DFT results

SevenNet-l3i5 (machine-learned potential) predicts that rhombohedral Mg<sub>2</sub>Se<sub>4</sub>TeZn<sub>3</sub> in No. 160 (uniaxial strain ε = -1.2% along [1-100]) has an E(ε) − E(0) of 0.574 meV atom⁻¹ and a uniaxial normal stress (compression negative) of -0.573 GPa.
PET-OMat-S (machine-learned potential) gives orthorhombic ordered Sc<sub>0.75</sub>Al<sub>0.25</sub>N in No. 65 (biaxially strained by -1.5% in the (001) plane) an E(ε) − E(0) of 7.178 meV atom⁻¹ and an average in-plane stress (tensile positive) of -7.191 GPa.